Computed values

fcc copper by PBE → bulk modulus 138 GPa; vs measured: bulk modulus 142 GPa (fcc)
Pb3Si5 (No. 8) by PBEsol → density of states within about 0.2 eV of the Fermi energy 0.336 states/eV per atom